DFT results

## (101) surface of α-cristobalite SiO2 with a single-silanol density of 4.9 nm⁻², C atom (in C7H12HfNO; bonded to H, 2 C and Hf; one of 5 alike) of the adsorbed product of the step O-Hf(C5H5)(NMe2)2* + H2O → O-Hf(C5H5)(NMe2)(OH)* + HNMe2 (earlier: HfCp(NMe2)3 binds at O-H and loses NMe2 as HNMe2), θ = 0.61 nm⁻²
HSE06 ΔSCF on r2SCAN+rVV10 geometries results
remark: its lab check passed, but had no case like this; the product may have lower forms
BE(C 1s) relative to E_vac of the surface prior to adsorption (single-line experimental calibration): 290.39 eV